First-principles data

Compound & Symmetry & Case & Functional & Remark & Result \\
\hline
CF$_{2}$ on an otherwise clean Nb(110) surface & - & coverage 0.81 per nm², intact & r2SCAN+rVV10 & at best metastable, as a reacted form is lower in r2SCAN+rVV10 & E$_{def}$(surface) 0.18 eV; energy cost of distorting the adsorbate from its free geometry to its adsorbed geometry 0.53 eV; interaction energy of the deformed adsorbate and surface -3.48 eV; ΔE$_{c}$,nl on adsorption (nonlocal dispersion term) -0.21 eV; ΔE$_{ZPE}$ on adsorption 0.01 eV; highest adsorbate harmonic frequency 821 cm⁻¹ \\
Mo3Al & Pm-3n & Cr3Si-type structure, in tension along [111], other stresses relaxed & r2SCAN meta-GGA & - & σ$_{true}$ (tension, ε = 15%) 30.3 GPa; σ$_{true}$ (tension, ε = 17.5%) 32.5 GPa; σ$_{true}$ (tension, ε = 20%) 33.8 GPa; σ$_{true}$ (tension, ε = 22.5%) 34.0 GPa; σ$_{true}$ (tension, ε = 25%) 32.9 GPa \\
InGaZnO$_{4}$ in the amorphous state & - & reaction In-O + NH3 → In-NH2 + H-O of one molecule with one In-O bond, at one 2.13 Å bond picked as typical, with the attacked In bonded to 5 O, and the leaving O to 1 Ga, 2 Zn and 1 In at angles of 110°, 114° and 116° to the bond & PBE0-D3(BJ) on r2SCAN+rVV10 geometries & not checked against measurements; a learned potential made the glass; other bonds change too; the search is unsure in glasses with a metal & energy of the pre-reaction complex relative to the gas-phase molecule and the bare glass 0.08 eV \\
aqueous conversion of [Ge(C3H2O4)2(OH)(H2O)]⁻ (octahedral, singlet, ligand bound by 4 carboxyl O) to [Ge(C3H2O4)2(OH)]⁻ (trigonal bipyramidal, singlet, ligand bound by 4 carboxyl O) & - & balanced by liquid water; ligand, in any protonation state: malonate & PBE0-D3(BJ)/SMD//B3LYP-D4 with no outer waters & not checked against measurements & standard Gibbs energy change (ΔG°, 25 °C) 1.6 kJ mol⁻¹ \\
SiH$_{3}$Cl* → SiH$_{2}$Cl* + H* step on IrSi(011) with Si termination, axes b < a < c, and 5.1 F per nm² preadsorbed & - & 1.57 nm² cell & r2SCAN+rVV10//rev-vdW-DF2 & not checked against measurements; it may split as it lands & reaction energy with each species adsorbed separately -1.52 eV \\
zincblende SiGe & - & Hg dopant on a Si site (HgSi), an ordered alloy, charge 0, spin 1, about C3v symmetry, nucleus: Ge with 3 Si at 2.36 to 2.39 Å and 1 Hg at 2.59 Å, with the most spin, mean of 3 alike & PBEsol on HSE06 geometries & the ground state is unsure & spin-up minus spin-down electron count in the atom's Voronoi cell 0.161 electrons \\
4H-silicon carbide & No. 186 & Ga dopant on a Si site complexed with a B dopant on a C site (GaSi–BC), 4H polytype, charge -1, spin 1/2, on the hexagonal site of Si and the quasi-cubic site of C, about Cs symmetry, nucleus: C with 3 Si at 1.85 Å and 1 Ga at 1.98 Å, 3.31 Å from the atom with the most spin & PBEsol on HSE06 geometries & - & isotropic ¹³C hyperfine coupling constant 4.39 MHz; dipolar ¹³C hyperfine coupling constant T (A∥ = a$_{iso}$ + 2T) 3.79 MHz; spin-up minus spin-down electron count in the atom's Voronoi cell 0.036 electrons \\
boron nitride & No. 216 & vanadium at an interstitial site, in the lowest form on its migration path & r2SCAN meta-GGA & a rival form or path lies close; not checked against measurements & relaxation volume for q = +2, E$_{F}$ at the VBM 19.2 Å^3; relaxation volume ΔV$_{rel}$ of the +2 charge state, Fermi energy at the conduction band edge 20.3 Å^3 \\
gaseous SeMePh & - & name: methyl(phenyl)selenium & PBE0-D3(BJ)//ωB97X-D3(BJ) & not checked against measurements; the ion is at best metastable & AEA (anion consists of loosely bound fragments) -0.21 eV; VDE of the anionic complex of weakly interacting fragments 2.29 eV \\
gaseous Si(SiH3)3 & - & name: tris(silyl)silicon & binary-encounter-Bethe (BEB) theory on G0W0 levels//ωB97X-D3(BJ) & this method missed its lab check & maximum total electron ionization cross section σ$_{max}$ 18.4 Å² \\
aqueous oxidation of the Si-H bond of Si(OH)-H on an edge of a ten-atom cage cut from silicon and capped with H, as on a (100) face (a cluster model of silicon) by peracetic acid with HF & - & 3 further explicit waters, etchant at 1 mol/L, its parts already together, an alternative to the lowest path found, one-step oxidation & ωB97M-V/SMD//B3LYP-D4 & this method missed its lab check; probably too high, as this functional overestimates saddles with a long O-O bond & free energy of activation ΔG$_{act}$ (25 °C, max. rise from reactants or any prior minimum) 122.8 kJ mol⁻¹ \\
cubic aluminum arsenide & - & Sn dopant on an Al site (SnAl), charge +1, atom: Al with 4 As at 2.45 to 2.47 Å, 4.1 Å from the defect & r2SCAN meta-GGA & - & Al Bader charge q (ground state) 1.99 e; Al Bader charge variation ΔQ with respect to the perfect lattice 0.00 e \\
diamond (carbon) & - & Mo substitutional (MoC), in its lowest form at each charge & DD-r2SCAN & - & lowest of the three principal elastic dipole components, charge -1, Fermi level pinned to the VBM (positive = lattice dilation) 40.1 eV; elastic dipole tensor, middle principal component, q = -1, E$_{F}$ at VBM, positive if the defect expands the lattice 40.1 eV; elastic dipole tensor, max. principal value (q = -1, E$_{F}$ at VBM, > 0 for expansion) 47.3 eV \\
amorphous indium gallium zinc oxide with an atomic ratio of In:Ga:Zn = 2:1:1 & - & In atom (bonded to 6 O at 2.09 to 2.39 Å), defect-free, quenched sample 8 & r2SCAN meta-GGA & such values missed their lab check, which had only other elements; a learned potential made the glass & ¹¹⁵In quadrupole coupling C_Q (eQV_zz/h) -216 MHz; quadrupole asymmetry parameter η 0.73 \\
[Sn(C$_{2}$O$_{4}$)(OH)$_{3}$(H$_{2}$O)]⁻ dissolved in water & - & distorted octahedral, singlet, ligand bound by 2 carboxyl O; ligand, in any protonation state: oxalate & ωB97M-V/SMD//B3LYP-D4 with no outer waters & - & highest occupied MO energy -10.160 eV; E$_{LUMO}$ (possibly a diffuse state) 0.340 eV; ΔE$_{solv}$ (continuum model) -342.6 kJ mol⁻¹; dipole moment relative to the centre of mass 16.56 D \\
α-Al2O3 & R-3c & Mg on Al's site next to interstitial Cu, charge +1, spin 1/2, about C1 symmetry, nucleus: Al with 6 O at 1.82 to 1.98 Å and 1 Cu at 2.26 Å, 2.26 Å from the atom with the most spin & DD-PBE0 on HSE06 geometries & the isotropic part lacks core polarization & ²⁷Al isotropic hyperfine coupling constant -5.30 MHz; ²⁷Al anisotropic hyperfine constant b (A∥ = a + 2b) 0.98 MHz \\